Simulation summary

When the reaction Ir(acac)(CO)2* → Ir(CO)2* + acac* on Ir(211) precovered with 4.4 Al per nm² (1.82 nm² cell, acac: acetylacetonate) is calculated with harmonic transition-state theory on r2SCAN+rVV10//rev-vdW-DF2 (remark: the same calculation in rev-vdW-DF2 missed its lab check on clean surfaces' barriers; an adsorbed state may be short-lived; no saddle, as the path falls straight to the products; may be too fast, as any rise to the separated fragments isn't counted), the log10 of the forward rate constant in s⁻¹ (200 °C) is 10.8, the log10 of the forward rate constant in s⁻¹ (300 °C) is 10.9 and the log10 of the forward rate constant in s⁻¹ (400 °C) is 11.0.
When the reaction MoH2(EtCp)2* → MoH2(cyclo[C(CHCH3)CHCHCHCH])(EtCp)* + H* on Mo(110) precovered with 9.1 NH per nm² (1.75 nm² cell) is calculated with harmonic transition-state theory on r2SCAN+rVV10//rev-vdW-DF2 (remark: the same calculation in rev-vdW-DF2 missed its lab check on clean surfaces' barriers; the layer rearranges into a higher form than its reference, and a lower one may exist; an adsorbate's ring lies on the surface, and has nearly left its metal; the layer has a lower arrangement that the search missed; may be too fast, as any rise to the separated fragments isn't counted), the log10 of the forward rate constant in s⁻¹ (200 °C) is 7.9, the log10 of the forward rate constant in s⁻¹ (300 °C) is 8.7 and the log10 of the forward rate constant in s⁻¹ (400 °C) is 9.2.
When the reaction SiH3CH3* → CH3* + SiH3* on Si-terminated NiSi2(111) precovered with 15.6 Si per nm² (1.15 nm² cell) is calculated with harmonic transition-state theory on rev-vdW-DF2 (remark: this method missed its lab check on clean surfaces' barriers), the log10 of the forward rate constant in s⁻¹ (200 °C) is -6.9, the log10 of the forward rate constant in s⁻¹ (300 °C) is -3.7, the log10 of the forward rate constant in s⁻¹ (400 °C) is -1.5 and the log10 of the reaction probability per collision from the gas (300 °C) is -16.4.
When the reaction CH* → C* + H* on Al-terminated γ-TiAl(110) precovered with 15.3 Al per nm² (periodic surface cell of 1.37 square nanometres) is calculated with harmonic transition-state theory on r2SCAN+rVV10//rev-vdW-DF2 (remark: the same calculation in rev-vdW-DF2 missed its lab check on clean surfaces' barriers; the slab's lower magnetic state isn't used), the log10 of the forward rate constant in s⁻¹ (200 °C) is -2.3, the log10 of the forward rate constant in s⁻¹ (300 °C) is 0.4, the log10 of the forward rate constant in s⁻¹ (400 °C) is 2.4 and the log10 of the backward rate constant in s⁻¹ (300 °C, per site at unit coverages) is -3.4.
We ran harmonic transition-state theory on RPBE//rev-vdW-DF2 on the elementary step ZrBr4(ads) + H(ads) → ZrBr3(ads) + HBr(ads) on Si-terminated ZrSi2(021) with axes c < a < b (remark: the path's real top is probably higher; only an estimate, as no saddle converged) and found that its log10 of the forward rate constant in s⁻¹ (200 °C, per site at unit coverages) is -4.8, its log10 of the forward rate constant in s⁻¹ (300 °C, per site at unit coverages) is -1.6, its log10 of the forward rate constant in s⁻¹ (400 °C, per site at unit coverages) is 0.7 and its log10 of the backward rate constant in s⁻¹ (300 °C, per site at unit coverages) is 7.6.
We ran harmonic transition-state theory on rev-vdW-DF2 on HBr* scission into Br* + H* over mixed Mo/Si-terminated MoSi2(110) in its tetragonal structure (remark: this method missed its lab check on barriers; the saddle is mainly another motion than the bond's breaking) and found that its log10 of the forward rate constant in s⁻¹ (200 °C) is 12.6, its log10 of the forward rate constant in s⁻¹ (300 °C) is 12.7, its log10 of the forward rate constant in s⁻¹ (400 °C) is 12.7, its log10 of the backward rate constant in s⁻¹ (300 °C, per site at unit coverages) is 1.6 and its log10 of the reaction probability per collision from the gas (300 °C) is 0.0.
We ran harmonic transition-state theory on RPBE//rev-vdW-DF2 on the reaction Ru(PhEt)* → Ru* + PhEt* on Ru(10-11) (PhEt: ethylbenzene) (remark: DFT didn't follow the whole path) and found that its log10 of the forward rate constant in s⁻¹ (200 °C) is -0.4, its log10 of the forward rate constant in s⁻¹ (300 °C) is 1.9, its log10 of the forward rate constant in s⁻¹ (400 °C) is 3.5 and its log10 of the backward rate constant in s⁻¹ (300 °C, per site at unit coverages) is 4.5.
We ran harmonic transition-state theory on optB88-vdW//rev-vdW-DF2 on the fragmentation of adsorbed Si2H6 into adsorbed SiH3SiH2 and one hydrogen adatom on the Si-terminated (112) face of tetragonal WSi2 with silicon predeposited at an areal density of 14.5 atoms/nm² (periodic surface cell of 1.24 square nanometres) (remark: the same calculation in rev-vdW-DF2 missed its lab check on clean surfaces' barriers; the surface itself rearranges; the layer rearranges into a lower form than its reference; an adsorbed state may be short-lived; the search may have missed a lower arrangement of the layer) and found that its log10 of the forward rate constant in s⁻¹ (200 °C) is 8.1, its log10 of the forward rate constant in s⁻¹ (300 °C) is 8.7 and its log10 of the forward rate constant in s⁻¹ (400 °C) is 9.1.
We ran harmonic transition-state theory on RPBE//rev-vdW-DF2 on the reaction SiH2Cl2* → SiHCl2* + H* on Si-terminated TaSi2(10-12) precovered with 9.2 Cl per nm² (1.53 nm² cell) (remark: the surface itself rearranges; the layer rearranges into a lower form than its reference; it may split as it lands; the layer has a lower arrangement that the search missed; the barrier may be too high, as the path starts above the reactants' lowest state; counts from the reactant's rearranged layer; the top may be too high, as its layer is in a higher form than the reactant's; may include a further rebuilding of the surface; the layer is metastable; the reactant is unbound in this method, so this means little) and found that its log10 of the forward rate constant in s⁻¹ (200 °C) is -22.8, its log10 of the forward rate constant in s⁻¹ (300 °C) is -16.8 and its log10 of the forward rate constant in s⁻¹ (400 °C) is -12.5.
We ran harmonic transition-state theory on rev-vdW-DF2 on dissociation of adsorbed CH3CH(CH3)NCCH3 into CH3C(CH3)NCCH3* and H* on Al-terminated NiAl(100) (remark: this method missed its lab check on barriers) and found that its log10 of the forward rate constant in s⁻¹ (200 °C) is 4.5, its log10 of the forward rate constant in s⁻¹ (300 °C) is 5.9, its log10 of the forward rate constant in s⁻¹ (400 °C) is 6.9 and its log10 of the backward rate constant in s⁻¹ (300 °C, per site at unit coverages) is 7.7.
When the reaction Ru(EtCp)2* → Ru(EtCp)* + (EtCp)* on Al-terminated RuAl(100) precovered with 13.6 H per nm² (periodic surface cell of 1.61 square nanometres) is calculated with harmonic transition-state theory on RPBE//rev-vdW-DF2 (remark: DFT didn't follow the whole path; may be too fast, as any rise to the separated fragments isn't counted), the log10 of the forward rate constant in s⁻¹ (200 °C) is -2.7, the log10 of the forward rate constant in s⁻¹ (300 °C) is -0.1 and the log10 of the forward rate constant in s⁻¹ (400 °C) is 1.8.
We ran harmonic transition-state theory on optB88-vdW//rev-vdW-DF2 on CHCHC* → CHC* + CH* on Si-terminated Mo5Si3(110) (remark: the same calculation in rev-vdW-DF2 missed its lab check on barriers) and found that its log10 of the forward rate constant in s⁻¹ (200 °C) is 4.7, its log10 of the forward rate constant in s⁻¹ (300 °C) is 6.2, its log10 of the forward rate constant in s⁻¹ (400 °C) is 7.2 and its log10 of the backward rate constant in s⁻¹ (300 °C, per site at unit coverages) is 5.1.
We ran harmonic transition-state theory on RPBE//rev-vdW-DF2 on the reaction Ni(CH2CHCH2)(Cp)* → Ni(Cp)* + CH2CHCH2* on Ni-terminated δ-Ni2Si(100) (axes b < a < c) (remark: an adsorbate's ring lies on the surface, and has nearly left its metal; the saddle is mainly another motion than the bond's breaking) and found that its log10 of the forward rate constant in s⁻¹ (200 °C) is 11.4, its log10 of the forward rate constant in s⁻¹ (300 °C) is 11.7 and its log10 of the forward rate constant in s⁻¹ (400 °C) is 11.9.
When the reaction Si3H8* → SiH3SiHSiH3* + H* on Si-terminated CoSi2(111) precovered with 3.4 (EtCp) per nm² (1.49 nm² cell) is calculated with harmonic transition-state theory on RPBE//rev-vdW-DF2 (remark: the layer has a lower arrangement that the search missed; the reactant is unbound in this method, so this means little), the log10 of the forward rate constant in s⁻¹ (200 °C) is -22.0, the log10 of the forward rate constant in s⁻¹ (300 °C) is -16.3 and the log10 of the forward rate constant in s⁻¹ (400 °C) is -12.3.
When the reaction Al(CH3)3* → Al(CH3)2* + CH3* on Al/Cu-terminated θ-CuAl2(101) is calculated with harmonic transition-state theory on RPBE//rev-vdW-DF2 (remark: it probably has a faster way to split), the log10 of the forward rate constant in s⁻¹ (200 °C) is 12.7, the log10 of the forward rate constant in s⁻¹ (300 °C) is 12.7, the log10 of the forward rate constant in s⁻¹ (400 °C) is 12.7, the log10 of the backward rate constant in s⁻¹ (300 °C, per site at unit coverages) is 7.5 and the log10 of the reaction probability per collision from the gas (300 °C) is -4.8.
We ran harmonic transition-state theory on rev-vdW-DF2 on COH* → CO* + H* on the Al-terminated D0₂₃ ZrAl3(110) surface (remark: this method missed its lab check on barriers) and found that its log10 of the forward rate constant in s⁻¹ (200 °C) is 9.2, its log10 of the forward rate constant in s⁻¹ (300 °C) is 9.9, its log10 of the forward rate constant in s⁻¹ (400 °C) is 10.4 and its log10 of the backward rate constant in s⁻¹ (300 °C, per site at unit coverages) is -0.3.
We ran harmonic transition-state theory on RPBE//rev-vdW-DF2 on the reaction Ni(iPr-amd)2* + H* → Ni(iPr-amd)* + HiPr-amd* on Ni/Si-terminated NiSi(111) precovered with 2.6 H per nm² (1.54 nm² cell, HiPr-amd: N,N'-diisopropylacetamidine, iPr-amd: N,N'-diisopropylacetamidinate) (remark: the layer rearranges into a higher form than its reference, and a lower one may exist; a lower path may have been missed; may be too fast, as any rise to the separated fragments isn't counted) and found that its log10 of the forward rate constant in s⁻¹ (200 °C, per site at unit coverages) is 6.1, its log10 of the forward rate constant in s⁻¹ (300 °C, per site at unit coverages) is 7.3 and its log10 of the forward rate constant in s⁻¹ (400 °C, per site at unit coverages) is 8.1.
We ran harmonic transition-state theory on RPBE//rev-vdW-DF2 on cyclo[CH2CH2CH2CHCH]* splitting into cyclo[CH2CH2CHCHCH]* and H* on Si-terminated HfSi(210) (lattice axes b < c < a) and found that its log10 of the forward rate constant in s⁻¹ (200 °C) is 0.7, its log10 of the forward rate constant in s⁻¹ (300 °C) is 2.7, its log10 of the forward rate constant in s⁻¹ (400 °C) is 4.1, its log10 of the backward rate constant in s⁻¹ (300 °C, per site at unit coverages) is 9.3 and its log10 of the reaction probability per collision from the gas (300 °C) is -14.3.
When HfBr2* → HfBr* + Br* on Hf/N-terminated HfN(100) is calculated with harmonic transition-state theory on rev-vdW-DF2 (remark: this method missed its lab check on barriers), the log10 of the forward rate constant in s⁻¹ (200 °C) is 0.8, the log10 of the forward rate constant in s⁻¹ (300 °C) is 2.9, the log10 of the forward rate constant in s⁻¹ (400 °C) is 4.3 and the log10 of the backward rate constant in s⁻¹ (300 °C, per site at unit coverages) is 10.1.
When the decomposition of surface-bound CH3C(CH2)OH to surface-bound CH3C(CH)OH and hydrogen adatom on Pt(111) is calculated with harmonic transition-state theory on RPBE//rev-vdW-DF2, the log10 of the forward rate constant in s⁻¹ (200 °C) is 5.4, the log10 of the forward rate constant in s⁻¹ (300 °C) is 6.7, the log10 of the forward rate constant in s⁻¹ (400 °C) is 7.6, the log10 of the backward rate constant in s⁻¹ (300 °C, per site at unit coverages) is 6.3 and the log10 of the reaction probability per collision from the gas (300 °C) is -8.3.
We ran harmonic transition-state theory on r2SCAN+rVV10//rev-vdW-DF2 on the cleavage of AlH2(CH3)* into AlH(CH3)* and H* on Al/Cu-terminated η2-CuAl(001) (setting with b shortest and a longest) (remark: the same calculation in rev-vdW-DF2 missed its lab check on barriers) and found that its log10 of the forward rate constant in s⁻¹ (200 °C) is 5.9, its log10 of the forward rate constant in s⁻¹ (300 °C) is 7.2, its log10 of the forward rate constant in s⁻¹ (400 °C) is 8.2, its log10 of the backward rate constant in s⁻¹ (300 °C, per site at unit coverages) is 9.5 and its log10 of the reaction probability per collision from the gas (300 °C) is 0.0.
We ran harmonic transition-state theory on rev-vdW-DF2 on the decomposition of surface-bound CHCHCHCHCHCHO to surface-bound CHCHCCHCHCHO and hydrogen adatom on Rh(100) (remark: this method missed its lab check on barriers) and found that its log10 of the forward rate constant in s⁻¹ (200 °C) is 9.1, its log10 of the forward rate constant in s⁻¹ (300 °C) is 9.8, its log10 of the forward rate constant in s⁻¹ (400 °C) is 10.3 and its log10 of the backward rate constant in s⁻¹ (300 °C, per site at unit coverages) is 6.7.
When the reaction SiBrI2* → SiI2* + Br* on Si-terminated C49-TiSi2(021) (axes a < c < b) is calculated with harmonic transition-state theory on RPBE//rev-vdW-DF2 (remark: the surface itself rearranges; an adsorbate has partly split), the log10 of the forward rate constant in s⁻¹ (200 °C) is 8.0, the log10 of the forward rate constant in s⁻¹ (300 °C) is 8.8 and the log10 of the forward rate constant in s⁻¹ (400 °C) is 9.5.
We ran harmonic transition-state theory on rev-vdW-DF2 on SiHI2* dissociation into SiI2* and H* on Si-terminated Mo3Si(110) with 14.8 preadsorbed F atoms per nm² (periodic surface cell of 1.35 square nanometres) (remark: this method missed its lab check on clean surfaces' barriers; the surface itself rearranges; the layer rearranges into a higher form than its reference, and a lower one may exist; the layer has a lower arrangement that the search missed; may include a further rebuilding of the surface) and found that its log10 of the forward rate constant in s⁻¹ (200 °C) is 8.8, its log10 of the forward rate constant in s⁻¹ (300 °C) is 9.5 and its log10 of the forward rate constant in s⁻¹ (400 °C) is 10.0.